When Fe1 Hf1 Li1 O6 Ti1 (space group R3) is calculated with r²SCAN, the elastic stiffness constant C<sub>44</sub> is 49.69 GPa, the largest atomic spin magnetic moment is 4.003 Bohr magnetons, the mixing enthalpy with respect to R3 LiFeTi<sub>2</sub>O<sub>6</sub> and R3 LiFeHf<sub>2</sub>O<sub>6</sub> is 2.694 meV per atom, the ν<sub>H</sub> is 0.311, the longitudinal wave velocity of the polycrystalline aggregate is 6.252 km s⁻¹ and the transverse sound velocity v<sub>t</sub> of the polycrystalline aggregate is 3.276 km s⁻¹.
When ilmenite-type LiNbO3 (space group R-3) is calculated with SevenNet-0 (machine-learned potential), the elastic stiffness constant C<sub>44</sub> is 19.11 GPa, the ν<sub>H</sub> is 0.320, the longitudinal wave velocity of the polycrystalline aggregate is 5.283 km s⁻¹, the transverse sound velocity v<sub>t</sub> of the polycrystalline aggregate is 2.721 km s⁻¹ and the elastic Debye temperature θ<sub>D</sub> is 399.7 K. Experiment gives LiNbO3 (R3c) a longitudinal speed of sound of 7.4 km/s and a Debye temperature of 503 K (diffraction, niobium-rich crystal, X-ray Debye-Waller factor). Experiment gives LiNbO3 (trigonal, R3c) a Poisson's ratio of 0.258 (single crystal, 293 K, Hill average of single-crystal constants, adiabatic, resonance) and a transverse speed of sound of 3.777 km/s (single crystal, 293 K, Hill average of single-crystal constants, adiabatic, resonance).